DFT results

DFT (PBEsol) predicts that ZrPCl (space group P-4m2) (pressurized to 1 GPa) has a mean electron effective mass of 0.20 m_e.
DFT (PBEsol) gives BaSrHf2O6 (space group P4/mmm) (-2% biaxial strain in the (001) plane) a mean electron effective mass of 0.47 m_e.
DFT (r2SCAN) predicts that HgZn5S6 (space group Pm) (in the unit cell of HgZn5Se6) has a mean electron effective mass of 0.15 m_e.
DFT (PBEsol) predicts that Ag2HOI (space group Pnma) has a mean electron effective mass of 0.29 m_e.
RPBE gives ScSi2NbO8 (space group I-4m2) ((001)-plane biaxial strain: +2.4%) a mean electron effective mass of 2.29 m_e.
rVV10 gives AlB2N3 (space group R32) a mean electron effective mass of 0.88 m_e.
DFT (LDA) gives ordered W0.25Mo0.75O3 (space group Pm) a mean electron effective mass of 0.84 m_e.
DFT (PBE) gives YSc3InN5 (space group Imm2) a mean electron effective mass of 0.30 m_e.
SCAN gives SnZrO3 (space group Pm-3m) a mean electron effective mass of 0.26 m_e.
In experiments on unstrained ZnS (hexagonal (C6v)), the electron mass is 0.28 m_e (single crystal). DFT (PBE) gives 24R-ZnS (space group R3m) ((11-20)-plane biaxial strain: -1.5%) a mean electron effective mass of 0.17 m_e.
DFT (PBE) predicts that ZnTiCSe (space group R3m) has a mean electron effective mass of 0.88 m_e.
mBJ gives LiBS2 (space group R3m) (pressurized to 6 GPa) a mean electron effective mass of 0.48 m_e.
DFT (r2SCAN) predicts that Pb2AlTaO6 (space group P4/mmm) ((001)-plane biaxial strain: -0.5%) (remark: doubtful) has a mean electron effective mass of 0.43 m_e.
revTPSS gives ordered Ba0.25Ca0.75O (space group C2/m) (remark: doubtful) a mean electron effective mass of 0.53 m_e.
r2SCAN+rVV10 gives ordered In0.5Ga0.5Se (space group P3m1) a mean electron effective mass of 0.11 m_e.
DFT (PBEsol) predicts that ordered Sn2.25Si0.75O4 (space group C222) ((001)-plane biaxial strain: +3%) (remark: doubtful) has a mean electron effective mass of 0.52 m_e.
MS2 gives InAsO4 (space group P3121) a mean electron effective mass of 0.37 m_e.
DFT (PBE) predicts that MgZn2O3 (space group Cmc21) has a mean electron effective mass of 0.23 m_e.
r2SCAN+D3(BJ) gives InGaSSe (space group Cm) a mean electron effective mass of 0.24 m_e.
GLLB-SC gives Hf2N2O (space group Cc) (remark: doubtful) a mean electron effective mass of 1.15 m_e.
r2SCAN+D3(BJ)-ATM gives WMoS3Se (space group P3m1) ((0001)-plane biaxial strain: +2%) a mean electron effective mass of 0.40 m_e.
r2SCAN+rVV10 predicts that CdSn5S6 (space group Pm) (ε_biax = +1.5% in the (010) plane, all other strains zero) has a mean electron effective mass of 0.34 m_e.
SCAN gives NaNbN2 (space group R-3m) ((0001)-plane biaxial strain: +1%) a mean electron effective mass of 0.62 m_e.
PBE+D3(BJ) predicts that InBPSb (space group R3m) has a mean electron effective mass of 0.32 m_e.
LAK predicts that Pb2Si3C5 (space group C2) has a mean electron effective mass of 0.34 m_e.
DFT (r2SCAN) predicts that K2TeOF4 (space group Cmcm) (pressurized to 4.5 GPa) has a mean electron effective mass of 1.87 m_e.
r2SCAN+rVV10 gives W3MoO8 (space group P-6m2) a mean electron effective mass of 0.63 m_e.
SCAN gives a free-standing 2D crystal of GeBi2Te4 a mean electron effective mass of 0.09 m_e.
DFT (PBE) predicts that ordered Sc0.75In0.25N (space group C2/m) ((001)-plane biaxial strain: -3%) has a mean electron effective mass of 0.41 m_e.
DFT (PBE) predicts that Cs2RbTaSe8 (space group I-42m) has a mean electron effective mass of 0.67 m_e.
DFT (PBEsol) gives NaInI2O6 (space group Pc) (+1.5% biaxial strain in the (001) plane) (remark: doubtful) a mean electron effective mass of 1.24 m_e.
DFT (PBEsol) predicts that MgNiF4 (space group Cmmm) has a mean electron effective mass of 2.08 m_e.